According to r2SCAN+rVV10, an isolated cobalt adatom on the (0001) surface of ruthenium subjected to 3% tensile biaxial strain (remark: this method missed its lab check on metal adatoms) has an energy of adsorption from the free atom (negative for stable adsorption) of -4.197 eV. At the r2SCAN+rVV10 level, an isolated W adatom on W(110) with in-surface Ru at a concentration of 1/4 ML (remark: this method missed its lab check on metal adatoms; the added element's arrangement is assumed) shows an energy of adsorption from the free atom (negative for stable adsorption) of -6.852 eV. At the RPBE level, a single Ru adatom on Cu(100) covered by one pseudomorphic Pd layer (remark: the same calculation in r2SCAN+rVV10 missed its lab check on metal adatoms; the adatom is metastable, as it's lower once it enters or rearranges the surface; the adatom is partly embedded, or the surface buckles under it; the added element's arrangement is assumed) shows an energy of adsorption from the free atom (negative for stable adsorption) of -3.571 eV. At the r2SCAN+rVV10 level, an isolated Mo adatom on Mo(110) with in-surface W at a concentration of 1/4 ML (remark: this method missed its lab check on metal adatoms; the added element's arrangement is assumed) shows an energy of adsorption from the free atom (negative for stable adsorption) of -4.934 eV. At the r2SCAN+rVV10 level, a single Ni atom adsorbed on clean TiN(111) with Ti as the outermost layer (remark: this method missed its lab check on metal adatoms; the program warned about an electronic state; the slab's magnetism may be an artefact) shows an energy of adsorption from the free atom (negative for stable adsorption) of -4.500 eV. At the GGA-PBEsol level, Ru/Cu(2 ML)/Ir(111) (single adatom, pseudomorphic film) (remark: the same calculation in r2SCAN+rVV10 missed its lab check on metal adatoms; the adatom is metastable, as it's lower once it enters or rearranges the surface; it's partly embedded in the top layer; the added element's arrangement is assumed) shows an energy of adsorption from the free atom (negative for stable adsorption) of -4.540 eV. At the r2SCAN+rVV10 level, a single Cu adatom on 1 ML pseudomorphic Cu/Ta(110) (remark: this method missed its lab check on metal adatoms; the adatom is metastable, as it's lower once it enters or rearranges the surface; the adatom is partly embedded, or the surface buckles under it; the added element's arrangement is assumed) shows an energy of adsorption from the free atom (negative for stable adsorption) of -4.052 eV. According to r2SCAN+rVV10, an isolated Rh adatom on Rh(111) biaxially compressed by 1.5% (remark: this method missed its lab check on metal adatoms; the slab's magnetism may be an artefact) has an energy of adsorption from the free atom (negative for stable adsorption) of -4.139 eV. At the r2SCAN+rVV10 level, the Cu monomer on Co(0001) with a quarter of the first-layer atoms replaced by Ge (remark: this method missed its lab check on metal adatoms; the added element's arrangement is assumed) shows an energy of adsorption from the free atom (negative for stable adsorption) of -2.888 eV.